tetragonal CdSnO₂ [P4mm] | rev-vdW-DF2 (remark: without LO-TO splitting) | highest-frequency Γ mode without LO–TO splitting: 468 cm-1